Calculated properties

* Mo3N4Ta in R-3m, No. 166, at p = 12 GPa: r²SCAN calculated band gap 0.00 eV
* AgGeLiO3 in Pmm2, No. 25: PBE calculated band gap 0.60 eV
* Ni3Cu4 in I4/mmm, at 16 GPa: WC calculated band gap 0.00 eV
* Mo2SSe3, sheet: r²SCAN calculated band gap 1.57 eV